Computed values

Within HSEsol, phenacite-type Ge3N4 is found to have a calculated smallest valence-to-conduction band gap at the same k-point of 3.639 eV. Within PBE0, HfZrO4 in P-4m2 (+6.75% shear strain between [001] and [110]) is found to have a calculated smallest valence-to-conduction band gap at the same k-point of 6.858 eV. Within RPBE, a 2D sheet of ZrNBr is found to have a calculated smallest valence-to-conduction band gap at the same k-point of 2.018 eV. CsNaI2 in P-3m1 (on the lattice of CsInI2) was studied in GW (G0W0 from PBE), where its calculated smallest valence-to-conduction band gap at the same k-point equals 5.300 eV.